DFT (PBEsol) gives rhombohedral GaLuO3 (R-3, #148) (remark: doubtful) a reciprocal of the direction-averaged inverse hole effective mass of 1.679 m_e.
rev-vdW-DF2 gives monoclinic ordered WSe1.25Te0.75 (Cm, #8) ((100)-plane biaxial strain: +1.6%) a reciprocal of the direction-averaged inverse hole effective mass of 0.830 m_e.